Computed values

* LaCe2GeN5 (I4/mcm, No. 140): r²SCAN shifted to the HSE06 gap long-wavelength index of refraction 3.08, high-frequency dielectric constant 9.50, 589 nm refractive index 3.81, double refraction at long wavelengths 0.154, birefringence (λ = 589 nm) 0.403, direct-transition absorption onset at α = 1 × 10⁴ cm⁻¹ 2.00 eV
* Gd2W2O9 (Cmcm, No. 63): r²SCAN shifted to the HSE06 gap long-wavelength index of refraction 2.26, high-frequency dielectric constant 5.09, 589 nm refractive index 2.34, double refraction at long wavelengths 0.080, birefringence (λ = 589 nm) 0.097, Abbe number Vd 21
* Cs5ClF4 (C2/m, No. 12): r²SCAN+rVV10 shifted to the HSE06 gap long-wavelength index of refraction 1.56, high-frequency dielectric constant 2.45, 589 nm refractive index 1.58, double refraction at long wavelengths 0.006, birefringence (λ = 589 nm) 0.006, Abbe number Vd 63
* Ag3In3SnS8 (R-3m, No. 166): r²SCAN shifted to the HSE06 gap long-wavelength index of refraction 2.83, high-frequency dielectric constant 8.04, 589 nm refractive index 3.03, double refraction at long wavelengths 0.003, birefringence (λ = 589 nm) 0.034, direct-transition absorption onset at α = 1 × 10⁴ cm⁻¹ 1.14 eV
* C20H13IO2S (P-1, No. 2): r²SCAN+rVV10 shifted to the HSE06 gap long-wavelength index of refraction 1.91, high-frequency dielectric constant 3.64, 589 nm refractive index 1.99, double refraction at long wavelengths 0.309, birefringence (λ = 589 nm) 0.388, Abbe number Vd 14
* RaFeCl4 (I4_122, No. 98): r²SCAN+U+rVV10 shifted to the HSE06 gap long-wavelength index of refraction 1.66, high-frequency dielectric constant 2.74, 589 nm refractive index 1.68, double refraction at long wavelengths 0.032, birefringence (λ = 589 nm) 0.035, Abbe number Vd 39
* lithium strontium phosphate (P6_1, No. 169): r²SCAN shifted to the HSE06 gap long-wavelength index of refraction 1.61, high-frequency dielectric constant 2.59, 589 nm refractive index 1.62, double refraction at long wavelengths 0.006, birefringence (λ = 589 nm) 0.006, Abbe number Vd 78
* C9H18N4O6 (P1, No. 1): r²SCAN+rVV10 shifted to the HSE06 gap long-wavelength index of refraction 1.59, high-frequency dielectric constant 2.54, 589 nm refractive index 1.61, double refraction at long wavelengths 0.152, birefringence (λ = 589 nm) 0.160, Abbe number Vd 57
* Na2BiIO6 (P2_1/c, No. 14): r²SCAN shifted to the HSE06 gap long-wavelength index of refraction 2.08, high-frequency dielectric constant 4.32, 589 nm refractive index 2.17, double refraction at long wavelengths 0.019, birefringence (λ = 589 nm) 0.024, Abbe number Vd 14
* Cs2TlAl3F12 (R-3m): r²SCAN shifted to the HSE06 gap long-wavelength index of refraction 1.52, high-frequency dielectric constant 2.31, 589 nm refractive index 1.53, double refraction at long wavelengths 0.002, birefringence (λ = 589 nm) 0.003, Abbe number Vd 61
* CuP10 (P-1): r²SCAN+rVV10 shifted to the HSE06 gap long-wavelength index of refraction 3.14, high-frequency dielectric constant 9.86, 589 nm refractive index 3.66, double refraction at long wavelengths 0.387, birefringence (λ = 589 nm) 0.706, direct-transition absorption onset at α = 1 × 10⁴ cm⁻¹ 2.01 eV
* La2GaN3 (C2/c, No. 15): r²SCAN shifted to the HSE06 gap long-wavelength index of refraction 2.65, high-frequency dielectric constant 7.04, 589 nm refractive index 2.83, double refraction at long wavelengths 0.146, birefringence (λ = 589 nm) 0.185, Abbe number Vd 11